Calculated properties

1. BeCd₃S₂Se₂ in P3m1, trigonal, ε_biax = +0.5% in the (112̄0) plane: HSE06@PBE theoretical bandgap 1.7 eV